Computed values

Q: What does r²SCAN ΔSCF on r²SCAN+rVV10 geometries give for a C atom (in C2H6InO3; bonded to 2 H, O and In) of the adsorbed product of the step O-InMe2* + O3 → O-InMe(CH2-OOOH)* (earlier: InMe3 binds at O-H and loses Me as CH4) on OH-terminated α-cristobalite SiO2(101) bearing 4.9 single Si–OH groups per square nanometer (adsorbed at an areal density of 0.61/nm²) (remark: its lab check passed, but had no case like this; the product may have lower forms)?
A: The C 1s BE (vs. E_vac of the adsorbate-free surface, one-point calibration to experiment) is 290.78 eV.

Q: What does PBE0-D3(BJ) on r²SCAN+rVV10 geometries give for the reaction Si-O + H2O → Si-OH + H-O of one molecule with one Si-O bond in amorphous HfSiO4 (at one 1.65 Å bond picked for a low transition state, with the attacked Si bonded to 4 O, and the leaving O to 1 Si and 2 Hf at angles of 102° and 127° to the bond) (remark: a learned potential made the glass; the attacked bond doesn't fully break)?
A: The calculated Eg(Γ) of the product cell is 6.79 eV.

Q: What does r²SCAN on HSE06 geometries give for a complex of a substitutional boron impurity and a native silicon interstitial in Si (silicon) (charge 0, spin 1/2, about Cs symmetry, nucleus: Si with 4 Si at 2.33 to 2.36 Å, 3.25 Å from the atom with the most spin) (remark: this charge is never the stable one)?
A: The Voronoi atomic spin population ρ is 0.138 electrons.

Task: estimate the HSE06 + Boltzmann transport with a constant mean free path result for WC-type NbN (P-6m2) (r2SCAN structure) (remark: the same calculation in r2SCAN missed its lab check; its Fermi surface is small, so slight doping could change this greatly).
Answer: normal Hall coefficient at 295 K (low field along a, negative for n-type conduction) 80.3 ×10⁻¹⁰ m³/C, RH (ordinary, B → 0, B ∥ c, T = 295 K, negative if electron-like) 75.6 ×10⁻¹⁰ m³/C and ordinary RH at 295 K (low-field limit, directional average, negative if electron-like) 78.7 ×10⁻¹⁰ m³/C